Computed values

HCN on Ru(10-15) by r2SCAN+rVV10//rev-vdW-DF2 (remark: the same calculation in rev-vdW-DF2 missed its lab check) → adsorption energy (negative if bound) -2.94 eV, formation energy (against CH4(g), NH3(g) and H2(g)) 0.64 eV
aqueous cleavage of the Sn-O bond of Sn(CH3)(OH)2-OSn(OH)2CH3 (a cluster model of a tin-oxo resist) by H2O2 (keeping its O-O bond), 3 further explicit waters, etchant at 1 mol/L, a path on which the metal first binds the new group by r2SCAN-D4/SMD//B3LYP-D4 (remark: this method missed its lab check; includes the metal's uptake of water; the metal may hold too few waters; forms with a further bridge, which can be much lower, were left out) → Gibbs energy of the product complex relative to the separated reactants (25 °C) -7.1 kJ/mol
PbTiO3 with the perovskite structure, (001) film at +1% biaxial strain, space group Amm2 by DD-PBE0 on r2SCAN+rVV10 geometries (remark: not checked against measurements) → calculated band gap 3.05 eV
adsorbate-free Ru(0001) against model SiOCH (methylated a-SiO2, 2.8 Si-bound CH3 and 1.4 OH per square nanometre), initial uptake of (ethylcyclopentadienyl)(pyrrolyl)ruthenium after the inhibitor acetic acid (100 Pa; a layer with a one-molecule gap in each cell wherever it stays, which leaves SiOCH with none), precursor at 10 Pa by transition-state theory on optB88-vdW//r2SCAN+rVV10 (no better than guessing on published processes) (remark: r2SCAN+rVV10 missed its lab check on sticking probabilities; first steps on ideal surfaces, not a film's selectivity; one patch of a glass that a learned potential made; the slab may have a lower form; this approach missed its lab check on selectivity; uptake on Ru(0001) is rough) → log10 of the uptake rate on Ru(0001) over that on SiOCH (150 °C) -8.0, log10 of the uptake rate on Ru(0001) over that on SiOCH (250 °C) -7.4, log10 of the uptake rate on Ru(0001) over that on SiOCH (350 °C) -6.9